Calculated properties

Crystal	Symmetry	Method	Result
F8 Na2 Pb1 Zn1	Cmmm	r2SCAN	mean Bader basin volume V_Bader of Na 8.0 Å3; mean Bader basin volume V_Bader of Pb 13.1 Å3; mean Bader basin volume V_Bader of Zn 9.8 Å3; mean Bader basin volume V_Bader of F 16.3 Å3
Au3 Si1 Y4	Pmm2	r2SCAN	mean Bader basin volume V_Bader of Y 16.2 Å3; mean Bader basin volume V_Bader of Au 31.9 Å3; mean Bader basin volume V_Bader of Si 28.9 Å3
Br8 Hg1 I2	C2/m	r2SCAN+rVV10	mean Bader basin volume V_Bader of Hg 25.7 Å3; mean Bader basin volume V_Bader of I 40.4 Å3; mean Bader basin volume V_Bader of Br 35.2 Å3
ScCoSn	P-62m	r2SCAN	mean Bader basin volume V_Bader of Sc 11.2 Å3; mean Bader basin volume V_Bader of Co 18.1 Å3; mean Bader basin volume V_Bader of Sn 23.1 Å3
Ba2 Ge4 Pt5	Cmce	r2SCAN	mean Bader basin volume V_Bader of Ba 26.0 Å3; mean Bader basin volume V_Bader of Pt 23.0 Å3; mean Bader basin volume V_Bader of Ge 16.7 Å3
Ga1 La2 Te1	P4/mmm	r2SCAN+rVV10	mean Bader basin volume V_Bader of La 25.7 Å3; mean Bader basin volume V_Bader of Ga 37.5 Å3; mean Bader basin volume V_Bader of Te 40.8 Å3
RbFeRu2O8	C2/m	r2SCAN+U	mean Bader basin volume V_Bader of Rb 26.0 Å3; mean Bader basin volume V_Bader of Fe 7.6 Å3; mean Bader basin volume V_Bader of Ru 12.7 Å3; mean Bader basin volume V_Bader of O 16.3 Å3
Ho1 Pt1 Si1	Pnma	r2SCAN	mean Bader basin volume V_Bader of Ho 15.0 Å3; mean Bader basin volume V_Bader of Pt 24.4 Å3; mean Bader basin volume V_Bader of Si 15.5 Å3
N3 Sc1 Zr2	P-3m1	r2SCAN	mean Bader basin volume V_Bader of Sc 8.9 Å3; mean Bader basin volume V_Bader of Zr 11.3 Å3; mean Bader basin volume V_Bader of N 13.1 Å3
Sr2CaMg	P4mm	r2SCAN	mean Bader basin volume V_Bader of Sr 38.7 Å3; mean Bader basin volume V_Bader of Ca 35.8 Å3; mean Bader basin volume V_Bader of Mg 61.3 Å3
Zr2TaZn6	P6/mmm	r2SCAN	mean Bader basin volume V_Bader of Zr 15.3 Å3; mean Bader basin volume V_Bader of Ta 17.4 Å3; mean Bader basin volume V_Bader of Zn 16.4 Å3
Ag2 Ca1 F12	P-4m2	r2SCAN+rVV10	mean Bader basin volume V_Bader of Ag 9.9 Å3; mean Bader basin volume V_Bader of Ca 12.1 Å3; mean Bader basin volume V_Bader of F 14.4 Å3
C15H18BrNO4S	P21	r2SCAN+rVV10	mean Bader basin volume V_Bader of C 8.8 Å3; mean Bader basin volume V_Bader of H 6.5 Å3; mean Bader basin volume V_Bader of O 16.4 Å3; mean Bader basin volume V_Bader of N 10.1 Å3; mean Bader basin volume V_Bader of S 26.9 Å3; mean Bader basin volume V_Bader of Br 33.1 Å3
Ga2 Se4 Sr1	Cccm	r2SCAN+rVV10	mean Bader basin volume V_Bader of Sr 20.0 Å3; mean Bader basin volume V_Bader of Ga 13.7 Å3; mean Bader basin volume V_Bader of Se 34.0 Å3
Fe7 H4 O24 P6	P-1	r2SCAN+U	mean Bader basin volume V_Bader of Fe 10.1 Å3; mean Bader basin volume V_Bader of H 1.2 Å3; mean Bader basin volume V_Bader of P 2.8 Å3; mean Bader basin volume V_Bader of O 14.3 Å3
KCoZrS3	P21/m	r2SCAN	mean Bader basin volume V_Bader of K 20.7 Å3; mean Bader basin volume V_Bader of Co 12.4 Å3; mean Bader basin volume V_Bader of Zr 12.5 Å3; mean Bader basin volume V_Bader of S 28.6 Å3
Ac1 Fr1 Se2	R-3m	r2SCAN+rVV10	mean Bader basin volume V_Bader of Fr 44.7 Å3; mean Bader basin volume V_Bader of Ac 26.5 Å3; mean Bader basin volume V_Bader of Se 42.6 Å3
Hf1 Ni2 Pd2 Sb4 Zr2	Pm	r2SCAN	mean Bader basin volume V_Bader of Hf 15.1 Å3; mean Bader basin volume V_Bader of Zr 15.0 Å3; mean Bader basin volume V_Bader of Ni 14.1 Å3; mean Bader basin volume V_Bader of Pd 20.6 Å3; mean Bader basin volume V_Bader of Sb 26.2 Å3
Ta6VOs	I4/mmm	r2SCAN	mean Bader basin volume V_Bader of Ta 16.8 Å3; mean Bader basin volume V_Bader of V 11.9 Å3; mean Bader basin volume V_Bader of Os 22.6 Å3
Na3Cu(CO3)(PO4)	P21/m	r2SCAN+U	mean Bader basin volume V_Bader of Na 8.3 Å3; mean Bader basin volume V_Bader of Cu 9.7 Å3; mean Bader basin volume V_Bader of C 3.4 Å3; mean Bader basin volume V_Bader of P 2.8 Å3; mean Bader basin volume V_Bader of O 15.4 Å3
Ag5 Al6 Y3	Immm	r2SCAN	mean Bader basin volume V_Bader of Y 16.4 Å3; mean Bader basin volume V_Bader of Ag 27.0 Å3; mean Bader basin volume V_Bader of Al 14.7 Å3
InOF	Pbcm	r2SCAN	mean Bader basin volume V_Bader of In 11.7 Å3; mean Bader basin volume V_Bader of O 12.4 Å3; mean Bader basin volume V_Bader of F 13.6 Å3
Cl2 Cu2 O6 Pb1 Te2	P21	r2SCAN+U	mean Bader basin volume V_Bader of Pb 21.8 Å3; mean Bader basin volume V_Bader of Cu 10.8 Å3; mean Bader basin volume V_Bader of Te 18.4 Å3; mean Bader basin volume V_Bader of Cl 27.6 Å3; mean Bader basin volume V_Bader of O 14.0 Å3
RbNa2BiF6	R3	r2SCAN	mean Bader basin volume V_Bader of Rb 25.5 Å3; mean Bader basin volume V_Bader of Na 8.1 Å3; mean Bader basin volume V_Bader of Bi 20.3 Å3; mean Bader basin volume V_Bader of F 16.9 Å3